First-principles data

compound; functional; remark; migration barrier in the easiest direction minus the bulk's [eV]; migration barrier in the easiest direction minus the bulk's, plus the segregation energy [eV]
diffusion of the pair of substitutional Al and a vacancy on Ta sites along the (0001) twin boundary in WC-type TaN; DFT-r2SCAN; "not checked against measurements; not relaxed in its magnetic state"; 0.07; -1.25